DFT results

Calculations on Ba2HfPtO6 (Fm-3m) with PET-OMat-S (machine-learned potential) yield an incompressibility of 161 GPa.
With r²SCAN, we obtain for Mo (+1% uniaxial strain along [110], other dimensions held) a mean NN distance of 2.728 Å, a minimum distance from Mo to its nearest neighbors of 2.728 Å and a maximum first-shell bond length around molybdenum of 2.746 Å.
With OFR2, we obtain for Mo7Ge (Pm-3) a D(E) averaged from about 0.2 eV below to about 0.2 eV above EF of 0.791 states/eV per atom.
With GGA-PBEsol, we obtain for RbKAgAs (P21/m) a Voigt–Reuss–Hill shear modulus of 10.65 GPa, a modulus of elasticity (Hill average) of 27.44 GPa, a highest zone-center phonon frequency of the computed cell of 225.5 cm⁻¹, a VRH Poisson's ratio of 0.288, a longitudinal sound velocity vl (polycrystalline) of 2.920 km s⁻¹ and a transverse elastic wave velocity in the polycrystal of 1.594 km s⁻¹.
With HISS, we obtain for SrAgBi (P63mc) (on the lattice of CaAgBi) a calculated Eg of 0.60 eV.
Calculations on Cd4BeS5 (I-4m2) with SevenNet-l3i5 (machine-learned potential) yield a V/N of 23.5 Å³/atom.
Calculations on NbSi2 (P21/m) with HSE yield a calculated Eg of 0.00 eV. In experiments on NbSi2 (P6222), the band gap is 0 eV (a metal, no gap).
With DSH, we obtain for KCdTlCl6 (P312) a calculated Eg of 5.65 eV.
With WC, we obtain for MgCuIn (I4mm) (remark: doubtful) an average vF of 9.727 10⁵ m/s.
Calculations on HgSnSe (Cmme) (+2% biaxial strain in the (001) plane) with HISS+SOC yield a D(E) averaged from about 0.2 eV below to about 0.2 eV above EF of 0.085 states/eV per atom.
With HSE, we obtain for LuAlNb2O8 (Cm) a calculated Eg of 4.77 eV.
With r2SCAN+SOC, we obtain for AlB2-type CrB2 (P6/mmm) a net spin moment of 0.67 μ_B/atom.